Simulation summary

formula & case & method & remark & result \\
\hline
amorphous SiO$_{2}$ surface bearing 4.1 OH per square nanometre & etch step (*O)SiF3 + HF(g) + H2O(g) → *OH + H2O(g) + SiF4(g) (HF breaking the last Si-O back bond, with H2O as the proton's relay; once the site has reacted with 1 HF), Si site, starting bonds (Å): F 1.56, F 1.57, F 1.57, O 1.59, cell 1.45 nm² & rev-vdW-DF2//r2SCAN+rVV10 & not checked against measurements; one patch of a glass that a learned potential made; one site of one small amorphous model; the surface is metastable, as it has a lower form & total binding energy of the two co-adsorbed molecules before reaction (negative if bound) -1.28 eV; ΔE$_{rxn}$ (separated reactants → separated products) -0.19 eV; E(adsorbed products) − E(separated reactants) -0.96 eV; total desorption energy of both volatile products 0.77 eV \\
(2×1)-reconstructed Si(100) carrying one H on every dimer atom & etch step (*Ge)(*Si)(*SiH)SiF + HF(g) + H2O(g) → (*Ge)(*SiH)SiF2 + *SiH + H2O(g) (HF breaking the Si-Si back bond, with H2O as the proton's relay; Ge in place of one of the site's Si neighbours), lateral cell area of 1.18 nm² & r2SCAN+rVV10 & not checked against measurements & total binding energy of the two co-adsorbed molecules before reaction (negative if bound) -0.88 eV; ΔE$_{rxn}$ (separated reactants → separated products) -0.90 eV; E(adsorbed products) − E(separated reactants) -1.25 eV; product desorption energy 0.35 eV \\
amorphous Si$_{3}$N$_{4}$ surface terminated with 4.3 NH$_{2}$ and 4.3 NH per nm² & etch step (*N)3SiF + HF(g) + NH3(g) → (*N)2SiF2 + *NH + NH3(g) (HF breaking the Si-N back bond, with NH3 as the proton's relay), attack on the 1.73 Å bond of the Si with pre-reaction bonds to F (1.60 Å) and N (1.73, 1.76, 1.78 Å), in a cell of 1.16 nm² & r2SCAN+rVV10 & not checked against measurements; one patch of a glass that a learned potential made; one site of one small amorphous model; the surface is metastable, as it has a lower form & total binding energy of the two coadsorbed reactants relative to the free molecules and surface (negative if bound) -1.57 eV; reaction energy ΔE at the most favourable site found (isolated reactants to isolated products) -2.08 eV \\
2×1-reconstructed Si$_{0.5}$Ge$_{0.5}$(100) surface, one H per dimer atom & etch step (*Si)SiF3 + HF(g) + H2O(g) → *SiH + H2O(g) + SiF4(g) (HF breaking the last Si-Si back bond, with H2O as the proton's relay; once the site has reacted with 2 HF), site with one Si initially bonded to three F (1.58, 1.59, 1.59 Å) and one Si (2.33 Å), cell area 1.22 nm² & r2SCAN+rVV10 & not checked against measurements; one random arrangement of the alloy & total binding energy of the two co-adsorbed molecules before reaction (negative if bound) -0.80 eV; ΔE$_{rxn}$ (separated reactants → separated products) -1.52 eV; E(adsorbed products) − E(separated reactants) -2.10 eV; total desorption energy of both volatile products 0.57 eV \\